Simulation summary

DD-RSH-CAM predicts that W on In's site in InAl3As4 (P-43m) (an ordered alloy) has a r_min(W–As), charge state q = +1 of 2.47 Å, a displacement of W from the lattice site in charge state +1 of 0.02 Å, a r_min(W–As), charge state q = 0 of 2.50 Å, a displacement of W from the lattice site in charge state 0 of 0.09 Å, a r_min(W–As), charge state q = -1 of 2.54 Å and a displacement of W from the lattice site in charge state -1 of 0.00 Å.